Simulation summary

[r2SCAN+rVV10] monoclinic Co4CuFePdPt5 (Pm) (remark: doubtful: it includes the strain energy of another functional's geometry): mixing energy relative to FeCo4Pt6Cu and FeCo4Pd6Cu in the Pmm2 structure = -4.490 meV atom⁻¹